Calculated properties

| Crystal | Space group | Method | Result |
|---|---|---|---|
| tetragonal La₂Pd₃PtP₄ | P4̄m2, No. 115 | DFT-r2SCAN | D(E_F) with spin-orbit interaction 0.30 per eV per atom |
| Cs4K3NaBr8 | R-3m | r2SCAN+rVV10 shifted to the HSE06 gap | photon energy hν at the 1 per micron onset of direct absorption 5.44 eV; calculated onset–gap separation (E_onset − E_gap) 0.04 eV; photon energy hν at the 10 per micron onset of direct absorption 6.23 eV; optical absorption coefficient for vertical transitions at a wavelength of 589 nm 0.00 per μm; photovoltaic efficiency limit of a 0.5 μm film from direct optical transitions 0.0 % |
| triclinic BaBS₃ | P1, No. 1 | r2SCAN+rVV10 | modulus of rigidity (G) 13.0 GPa; elastic modulus 34.1 GPa; Poisson's ratio 0.31; D_calc 3.24 g/cc; bulk modulus 29.4 GPa; A^U 2.0 |
| tetragonal ordered Mg₀.₅Zn₂.₅Ti₂ | P4/mmm, No. 123 | DFT-r2SCAN | plasma energy ħω_p 4.19 eV; Fermi velocity v_F (rms) 5.28 ×10⁵ m/s; figure of merit ρ_0λ 15.4 ×10⁻¹⁶ Ω m²; lowest free-carrier plasma energy 2.45 eV; maximum plasma frequency 4.83 eV; product of bulk resistivity and mean free path (ρ_0λ) along the optimal axis 11.6 ×10⁻¹⁶ Ω m² |